Relaxed structures from a DFT study of the aqueous cleavage of the Zr-O bond of ZrF3-OZr(OH)3 (a cluster model of ZrO2) by acid hydrolysis with H3O⁺; 3 further explicit waters, hydrolysis

They can include metastable forms and fragments. Learned potentials proposed many of the starting structures.

The reactants' complex (3 F, 12 H, 8 O and 2 Zr atoms, charge +1, singlet), relaxed in B3LYP-D4 in a continuum of water:
25
pbc="F F F"
O 0.14 -3.062 -1.025
Zr 0.929 -1.2 0.089
O 1.906 0.515 0.541
O 1.649 -2.481 1.385
O -0.799 -0.635 0.863
Zr -1.938 0.964 0.916
F -1.64 1.481 -1.045
F -2.37 1.138 2.855
F -3.704 0.185 0.458
O 2.701 -1.598 -1.372
O 0.122 -0.313 -1.861
O -0.012 2.099 1.325
O -2.753 3.141 0.906
H -2.541 3.763 0.19
H 2.839 0.643 0.761
H 2.104 -3.316 1.549
H -0.076 -3.859 -0.512
H 3.059 -0.852 -1.882
H 2.625 -2.339 -1.996
H -0.531 0.417 -1.715
H 0.738 -0.023 -2.552
H 0.082 3.024 1.052
H 0.823 1.605 1.045
H -0.554 -2.963 -1.697
H -2.799 3.667 1.721
